- stannite Cu2ZnGeS4, neutral point defect V_Ge, 32-atom simulation cell: DFT-PBEsol total spin magnetic moment of the cell 0.028 Bohr magnetons, largest single-site spin moment (m_max) 0.002 Bohr magnetons
- ordered Cd0.5Zn0.5O (Cm, monoclinic), neutral point defect V_Zn, (10-10) biaxial strain ε = +3% (indexed on the ordered crystal's axes), 36 atoms per cell: DFT-r2SCAN total spin magnetic moment of the cell 1.926 Bohr magnetons, largest single-site spin moment (m_max) 0.291 Bohr magnetons
- SrIn2P2 (P63/mmc, hexagonal), point defect La_Sr, 1 in every 6 substituted: PBE+D3(BJ) (remark: doubtful: the moment doesn't fit the electron count, so bands are partly filled on this k-mesh) total spin magnetic moment of the cell 0.715 Bohr magnetons, largest single-site spin moment (m_max) 0.166 Bohr magnetons
- GeO2 (C2/m, monoclinic), vanadium substituting for Ge (5-fold site), 1 in every 12 substituted: DFT-PBE total spin magnetic moment of the cell 0.986 Bohr magnetons
- SnSi5Ge6 (Cm), neutral Ge vacancy (site 4 of 6), 36-atom cell: WC total spin magnetic moment of the cell 0.034 Bohr magnetons, largest single-site spin moment (m_max) 0.014 Bohr magnetons
- layered hexagonal AlN, neutral point defect N_i, 48-atom simulation cell: DFT-PBE total spin magnetic moment of the cell 1 Bohr magnetons, largest single-site spin moment (m_max) 0.173 Bohr magnetons
- Mg4S3Te (Pm), Br substituting for Te (site 2 of 2), 1 in 4: DFT-r2SCAN total spin magnetic moment of the cell 1 Bohr magnetons, largest single-site spin moment (m_max) 0.065 Bohr magnetons
- HfTi2Si3C6 (P31m, trigonal), neutral point defect V_Ti, 36-atom simulation cell: r²SCAN+rVV10 total spin magnetic moment of the cell 2 Bohr magnetons, largest single-site spin moment (m_max) 0.300 Bohr magnetons